Calculated properties

We ran PET-OMat-S (machine-learned potential) on Y₂ZnP₂Br₂ [R3m] and found that its volume is 28.1 Å³ per atom.
Experiment gives PbSnS2 (teallite, GeS type, Pnma) a density of 6.501 g/cm³ (298 K, X-ray diffraction). We ran rev-vdW-DF2 on PbSnS2 [Cm] and found that its lattice constant a is 21.63 Å, its lattice constant b is 4.164 Å, its lattice constant c is 7.215 Å, its density is 6.343 g/cm³, its mean distance to the nearest neighbour is 2.909 Å and its β of the conventional cell is 109.5 °.
When zinc blende GeC (-1% biaxial strain in the (001) plane) is calculated with PBEsol, the calculated band gap is 1.42 eV.
When a nanosheet of Hf₃S₄Se₂ (-1% uniaxial strain in its plane, at right angles to a shortest lattice vector) is calculated with PBE, the hole mass (harmonic mean over directions) is 0.222 m_e, the energy relative to the unstrained cell is 0.982 meV/atom and the uniaxial stress, positive in tension is -0.748 N/m.